compound  theory  remark  thermodynamic threshold (T = 0 K) [eV]
gas-phase dissociative ionization e⁻ + SiPhF3 → SiF3 + Ph⁺ + 2 e⁻  CCSD(T)//ωB97X-D3(BJ)  not checked against measurements  12.97